- amorphous InGaZnO4 quenched at 3 K/ps, O atom (bonded to 2 In, 1 Ga and 1 Zn; 3.16 Å from the defect) at an O vacancy (charge 0; the missing O was bonded to 3 In; nearest metals In at 1.7 Å, In at 2.1 Å, In at 2.4 Å, Ga at 2.9 Å and Ga at 3.5 Å): LAK on r2SCAN geometries (remark: such values missed their lab check; a learned potential made the glass; the sign means little, as η is near 1) C_Q(¹⁷O) -1.55 MHz